Calculations on a P dopant on a Se site in AgIn5S4Se4 (P-42m) (on 1 of 8 sublattice sites) with r²SCAN (remark: doubtful: the k-mesh, or the interpolation on it, may be too coarse) yield a total spin magnetic moment of the cell of 0.314 μ_B and a largest local magnetic moment (spin contribution) of 0.088 μ_B. Calculations on an I dopant on a Te site (4-fold site) in Sc3Te4 (Pbam) (on 1 of 16 sublattice sites) with HSE12 yield an electronic density of states near the Fermi level (within about 0.4 eV) of 0.254 states/eV per atom. With rVV10, we obtain for an isolated sheet of CrGaSe3 (P2_1/m) (1 monolayer) an EA of 4.9 eV. Calculations on a neutral Ge vacancy (site 2 of 2) in Sc2Ge2Te5 (R3m) (36-atom cell, from the pure elements) with LDA (remark: doubtful: it includes the strain energy of another functional's geometry) yield an E_f of 0.7 eV. Calculations on Cs2BiF6(111) surface (Fm-3m) (film 16.1 angstroms in thickness) with r²SCAN yield a mean nearest-neighbour distance of 2.367 angstrom, a film thickness measured between the outermost atomic centers of 13.10 angstrom and a shortest nearest-neighbor distance of 2.118 angstrom. With r²SCAN, we obtain for Ba4SbTe2Cl (I4/mmm) (remark: doubtful) an electron band mass of 0.39 m₀. With HSE06, we obtain for an Al dopant on a Sn site in Ba5Ga5Sn (P-6m2) (on 1 of 4 sublattice sites) an electronic density of states near the Fermi level (within about 0.4 eV) of 0.358 states/eV per atom. With HSEsol, we obtain for SrTiSb2(11-20) surface (R-3m) (film 6.2 angstroms in thickness) (remark: doubtful: this k-mesh is coarse for a metal) a WF of 3.6 eV. Calculations on a Sb dopant on a Ge site (site 4 of 4) in Si5CGe4 (P1) (on 1 of 12 sublattice sites) with HSE06 yield an energy of substitution of 1.1 eV. With r²SCAN, we obtain for the neutral F vacancy in FrSrF3 (Pm-3m) (calculated in a cell of 35 atoms) a total spin magnetic moment of the cell of 1 μ_B and a largest local magnetic moment (spin contribution) of 0.028 μ_B. Calculations on a slab cut parallel to the (001) plane of Y3Ag8 (~11 Å slab cut parallel to {210} of the cubic parent structure, with Au occupying the outermost Ag sites) with HSE06 yield a WF of 4.1 eV. Calculations on half-Heusler MgPdSb(110) surface (film 6.6 angstroms in thickness) with LDA yield a WF of 4.6 eV. With AM05, we obtain for a Bi dopant on a Si site (next to 3 C and 1 Ge) in SnSi3C2Ge2 (P3m1) (on 1 of 12 sublattice sites) (remark: doubtful: it includes the strain energy of another functional's geometry) an energy of substitution of 0.5 eV. Calculations on the (110) surface of Pd3CuZn (Cmcm) (7.9 Å film) with GAM (remark: doubtful) yield an electronic density of states near the Fermi level (within about 0.2 eV) of 0.342 states/eV per atom. With MACE-MPA-0 (machine-learned potential), we obtain for the (100) surface of Rb2MnHgCl6 (Fm-3m) (7.2 Å film) (remark: not the ground state) a specific surface energy of 0.1 J m-2. With mBEEF, we obtain for SrHN(001) surface (Cmcm) (film 16.3 angstroms in thickness) an EA of 1.3 eV. With rev-vdW-DF2, we obtain for a Pb dopant on an Ag site in Ti2Ag (I4/mmm) (on 1 of 9 sublattice sites) an electronic density of states near the Fermi level (within about 0.4 eV) of 0.889 states/eV per atom. With PET-OMAD-S (machine-learned potential), we obtain for Ti5CN4(001) surface (I4/mmm) (film 10.6 angstroms in thickness) a specific surface energy of 1.4 J m-2. With HSE06, we obtain for Na substituting for Ca in CaRuNiSi2 (I-4m2) (1 in 5) an electronic density of states near the Fermi level (within about 0.4 eV) of 0.281 states/eV per atom. With HSE06, we obtain for ZrFeSb(11-20) surface (P6_3mc) (film 8.6 angstroms in thickness) a total magnetic moment per atom of 0.7 Bohr magnetons per atom. Calculations on a Pt dopant on a Cu site in La2CoCuC (P4/mmm) (on 1 of 6 sublattice sites) with r²SCAN yield an energy of substitution of -2.0 eV. Calculations on Ta2Pt4Ni3 (C2/m) with r²SCAN yield an enthalpy of formation of -0.6 eV/atom. Calculations on CmO2(110) surface (Fm-3m) (film 9.5 angstroms in thickness) with PBEsol (remark: doubtful) yield a WF of 4.4 eV. With HSE06, we obtain for FeCoHfSi2(100) surface (I-4m2) (film 7.5 angstroms in thickness) a WF of 4.6 eV.